{"formula": "slab of hexagonal wurtzite Al0.75Sc0.25N(0001) in contact on both sides with the (0001) surface of short-circuited zirconium electrodes", "case": "8 cation planes thick, ordered alloy with zigzag chains of the rarer cation, hcp Zr strained to fit the film, single domain, planes counted from the interface that the polarization points away from", "xc": "r²SCAN+rVV10", "remark": "not checked against measurements; an interface reacted", "out-of-plane polar cation-anion offset in cation plane 1 [Å]": 2.14, "out-of-plane polar cation-anion offset in cation plane 2 [Å]": 0.57, "out-of-plane polar cation-anion offset in cation plane 3 [Å]": 0.57, "out-of-plane polar cation-anion offset in cation plane 4 [Å]": 0.57, "out-of-plane polar cation-anion offset in cation plane 5 [Å]": 0.57, "out-of-plane polar cation-anion offset in cation plane 6 [Å]": 0.57}